We ran r2SCAN on a neutral cobalt-on-niobium antisite defect (Co(Nb)) in Heusler AlCo2Nb (calculated in a cell of 32 atoms) and found that its density of states N(E) averaged over approximately EF ± 0.4 eV is 0.322 states/eV per atom, its net μ_spin per cell is 19.96 Bohr magnetons and its maximum site-projected spin moment is 2.281 Bohr magnetons.